First-principles data

At the r2SCAN+D3(BJ) level, NbCdBr₄ (No. 12) (lattice fixed to that of NbCdI₄) (remark: without LO-TO splitting) shows a highest phonon wavenumber at q = 0 (without LO–TO splitting) of 236 cm^-1.